[r2SCAN molecular dynamics] clean Si(100) (p(2×2), buckled dimers), one impact of a neutral 5 eV H atom, target at 0 K, bombarded at normal incidence, line of incidence 1.79 Å from Si in the surface plane and 0.84 Å from Si 1.4 Å beneath it, depth zero at the highest host atom, negative on the vacuum side (remark: one trajectory, not a mean): projectile d_NN (t = 0.3 fs) = 3.08 angstrom, projectile d_NN (t = 2.3 fs) = 2.59 angstrom, projectile d_NN (t = 4.2 fs) = 2.15 angstrom, projectile d_NN (t = 6.1 fs) = 1.77 angstrom, projectile d_NN (t = 7.9 fs) = 1.49 angstrom, projectile d_NN (t = 9.8 fs) = 1.30 angstrom
[r2SCAN molecular dynamics] bare W(100), one impact of a neutral 8 eV He atom, incident along the normal, on a line that passes 1.87 Å from W at the top and 1.94 Å from W at the top, slab at 0 K, depths below the host's highest atom, negative above it (remark: one trajectory, not a mean): projectile d_NN (t = 22.8 fs) = 1.42 angstrom, projectile d_NN (t = 27.9 fs) = 1.92 angstrom, projectile d_NN (t = 32.1 fs) = 2.14 angstrom, projectile d_NN (t = 35.8 fs) = 2.30 angstrom, projectile d_NN (t = 42.8 fs) = 3.06 angstrom, projectile d_NN (t = 46.3 fs) = 3.56 angstrom